{"compound": "C38-type MnAlGe", "system": "Fe-on-Al substitution, 1 out of 8", "method": "DFT-LDA", "density of states within about 0.4 eV of the Fermi level [states/eV per atom]": 0.513, "spin polarisation near the Fermi level [%]": -6.63, "net spin moment of the cell [μB]": 20.31, "largest spin moment on one atom [μB]": 2.694}
{"compound": "hafnium nickel silicide (HfNi₄Si₂)", "space_group": "P4₂/mnm", "system": "neutral Ni-on-Si antisite, 28 atoms per supercell", "method": "r²SCAN", "density of states within about 0.4 eV of the Fermi level [states/eV per atom]": 0.729}
{"compound": "manganese cobalt oxide (Mn₂CoO₆)", "system": "freestanding sheet", "method": "r²SCAN", "electron affinity [eV]": 7.66}
{"compound": "barium tin sulfide (BaSnS₃)", "space_group": "Pnma", "system": "(001) surface plane, 14.5 Å thick film", "method": "HSE", "theoretical smallest direct gap [eV]": 1.999}
{"compound": "HfAg₃ intermetallic", "space_group": "P4/nmm", "method": "GGA-PBEsol", "elastic constant C33 [GPa]": 127.0, "elastic constant C44 [GPa]": 72.20, "Poisson's ratio (Hill average)": 0.368, "longitudinal speed of sound in a polycrystal [km/s]": 3.780, "transverse speed of sound in a polycrystal [km/s]": 1.727, "elastic Debye temperature [K]": 221.4}
{"compound": "zirconium titanium germanide (Zr₂TiGe₂)", "space_group": "P4/mbm", "method": "GGA-PBEsol", "formation energy [eV per atom]": -0.85}
{"compound": "SrCF", "space_group": "C2/m", "system": "(010) surface plane, 6.1 Å thick film", "method": "HSEsol", "theoretical smallest direct gap [eV]": 4.456}
{"compound": "indium gallium arsenide (InGaAs₂)", "space_group": "I-42d", "system": "(110) surface plane, 8.3 Å thick film", "method": "HSEsol", "ionization energy [eV]": 5.37}
{"compound": "vanadium chromium sulfide (V₂CrS₆)", "space_group": "C2/m", "system": "freestanding sheet, 2-layer", "method": "r2SCAN+D3(BJ)", "remark": "doubtful: the cells may differ in a second way, such as a distortion that only some of them made, so their differences needn't come from the stated change", "mean distance to the nearest neighbour [Å]": 2.308}
{"compound": "potassium silver rhenium chloride (KAgReCl₆)", "space_group": "P312", "method": "HSE", "magnetic moment [μB per atom]": 0.33}
{"compound": "Ga₃AlBAs₅", "space_group": "Cm", "system": "(010) surface plane, 3.9 Å thick film", "method": "GGA-PBEsol", "surface energy [J/m²]": 0.57}
{"compound": "TiNb₅C₂N₄", "space_group": "P1", "system": "O-on-C substitution (next to 6 Nb), 1 out of 8", "method": "GGA-PBEsol", "remark": "doubtful", "substitution energy [eV]": -2.77}
{"compound": "zirconium vanadium molybdenum germanide (ZrV₃Mo₂Ge₄)", "space_group": "Amm2", "method": "r²SCAN", "volume [Å³ per atom]": 15.3}
{"compound": "titanium tin platinum sulfide (Ti₂SnPtS₈)", "space_group": "P3m1", "system": "neutral Sn-on-S antisite (site 5 of 8), 36 atoms per supercell", "method": "rev-vdW-DF2", "net spin moment of the cell [μB]": 0.058, "largest spin moment on one atom [μB]": 0.010}
{"compound": "In₄AlAs₃Sb₂", "space_group": "R3m", "system": "(11-20) surface plane, 6.5 Å thick film", "method": "HSE", "theoretical band gap [eV]": 0.86}
{"compound": "titanium telluride (TiTe₂)", "space_group": "R-3m", "system": "neutral Te monovacancy, 36 atoms per supercell", "method": "HSE06+D3(BJ)", "density of states within about 0.4 eV of the Fermi level [states/eV per atom]": 0.366}
{"compound": "Cd₄ZnSeTe₄", "space_group": "R3m", "system": "(11-20) surface plane, 8.9 Å thick film", "method": "DFT-LDA", "ionization energy [eV]": 5.57}
{"compound": "ScHfZrZn3", "space_group": "I4/mmm", "method": "PET-MAD-S 1.6 (machine-learned potential)", "shear modulus (Hill average) [GPa]": 28.73, "Young's modulus (Hill average) [GPa]": 78.29, "highest zone-centre vibration of the computed cell [cm⁻¹]": 240.5, "energy of mixing from ScZr2Zn3 and ScHf2Zn3 in the P4/mmm structure [meV/atom]": 2.530, "Poisson's ratio (Hill average)": 0.362, "longitudinal speed of sound in a polycrystal [km/s]": 4.136}
{"compound": "La₂CdZnAs₂O₂", "space_group": "P-4m2", "system": "neutral O interstitial, 32 atoms per supercell", "method": "HSE", "theoretical widest gap near the Fermi level [eV]": 1.831, "theoretical gap between filled and empty levels [eV]": 1.831}
{"compound": "Ti₂IrRhNi₂Al₂", "space_group": "P-4m2", "system": "neutral Al monovacancy, 32-site supercell, all Δμ = 0 relative to the elemental phases", "method": "MACE-MPA-0 (machine-learned potential)", "formation energy [eV]": 2.78}
{"compound": "TiVN", "space_group": "P3m1", "method": "r²SCAN", "elastic constant C13 [GPa]": 107.0, "elastic constant C33 [GPa]": 470.4, "elastic constant C44 [GPa]": 97.77, "Poisson's ratio (Hill average)": 0.265, "longitudinal speed of sound in a polycrystal [km/s]": 8.476, "transverse speed of sound in a polycrystal [km/s]": 4.796}
{"compound": "TaPd₅Al₄ intermetallic", "space_group": "P4/mmm", "method": "r²SCAN", "formation energy [eV per atom]": -0.76}
{"compound": "RbGaPH", "space_group": "P3m1", "system": "(11-20) surface plane, 7.9 Å thick film", "method": "HISS", "theoretical band gap [eV]": 2.58}
{"compound": "IrAg₂CuAl₄ intermetallic", "space_group": "P3m1", "method": "r²SCAN", "density of states within about 0.4 eV of the Fermi level [states/eV per atom]": 0.235}